First-principles data

compound; space group; case; theory; result
monoclinic TiCu2MgO4; No. 12; biaxial ε∥ = +2%, (100) plane; DFT (PBE); volume 12.1 Å³ per atom
hexagonal Hf2N2S; No. 194; -; DFT (PBE); volume 14.4 Å³ per atom
cubic TiSc3N4; No. 221; biaxial ε∥ = +1.5%, (110) plane; DFT (PBEsol); theoretical band gap 0.00 eV
trigonal ordered HfS0.5Se1.5; No. 156; -; PBE+D3(BJ); "elastic constant C33 45.51 GPa; elastic constant C44 13.46 GPa; Poisson's ratio (Hill average) 0.209"
orthorhombic Sn2Ag3Ni3; No. 25; -; MACE-MPA-0 (machine-learned potential); lowest optical phonon at the zone centre (negative if imaginary) 50.19 cm⁻¹
tetragonal LaOBiS2; -; -0.75% uniaxial strain parallel to [110]; r2SCAN+rVV10; volume 22.6 Å³ per atom
orthorhombic Pt3CoSi8; No. 47; -; DFT (PBE); density of states within about 0.4 eV of the Fermi level 0.198 states/eV per atom
HfGe2SiO8; P3; +1.2% biaxial strain in the (0001) plane; DFT (PBE); "energy relative to the unstrained cell 0.360 meV/atom; mean in-plane stress, positive in tension 0.473 GPa"
YAlO3; R-3c; +3% biaxial strain in the (0001) plane, other dimensions held; PET-OMat-S (machine-learned potential); "energy relative to the unstrained cell 28.11 meV/atom; mean in-plane stress, positive in tension 13.61 GPa"
Ga2AlIn3Se6; -; atomically thin sheet, isotropic in-plane strain of +2.4%; HSE06@PBE; theoretical band gap 2.09 eV
CdI2-type HfSe2; -; -; PBE+D3(BJ); lowest optical phonon at the zone centre (negative if imaginary) 100.1 cm⁻¹
trigonal WTiN; No. 157; biaxial ε∥ = +1.2%, (0001) plane; DFT (PBE); "lattice constant a 5.201 Å; lattice constant c 4.762 Å; density 10.97 g/cm³; mean distance to the nearest neighbour 2.091 Å; shortest distance from W to its first shell of neighbours 2.081 Å; longest distance from W to its first shell of neighbours 2.122 Å"